When Ba8RhPtAg2 [P2/m] is calculated with r2SCAN meta-GGA, the mean Bader charge on barium atoms is 0.88 e, the mean Bader charge on rhodium atoms is -2.02 e, the mean Bader charge on platinum atoms is -1.94 e and the mean Bader charge on silver atoms is -1.55 e.
When triclinic C16H14Cl2Mo2N6O5 [No. 2] is calculated with r²SCAN+rVV10, the mean Bader charge on molybdenum atoms is 2.69 e, the mean Bader charge on carbon atoms is 0.24 e, the mean Bader charge on oxygen atoms is -0.91 e, the mean Bader charge on nitrogen atoms is -0.99 e, the mean Bader charge on hydrogen atoms is 0.18 e and the mean Bader charge on chlorine atoms is -0.61 e.